Computed values

With r²SCAN+SOC, we obtain for FeSN (Pmn21) a density of states within about 0.4 eV of the Fermi energy of 0.200 states/eV per atom, a maximum local spin moment of 0.809 Bohr magnetons and a maximum absolute m_orb over all atomic sites of 0.003 Bohr magnetons.